First-principles data

Calculations on HfS2 (P-3m1) with 11.1% of the Hf sites occupied by V (1.7×10²¹ cm⁻³) (layered bulk, neutral dopants in a periodic supercell, undoped r2SCAN+rVV10 lattice parameters, without SOC) with TASK on r2SCAN+rVV10 geometries (remark: not checked against measurements) yield a calculated mean energy of the lowest spin-majority V d level within the gap, measured from the valence-band maximum of 0.15 eV, a calculated bottom of the lowest majority-spin V d level in the gap (above the valence band edge) of 0.03 eV, a calculated upper bound of the lowest majority-spin V d level within the band gap, measured from the VBM of 0.29 eV, an occupancy of the lowest-energy majority-spin V d level within the gap of 51 % and a share on V of the lowest majority-spin V d level in the gap of 72 %.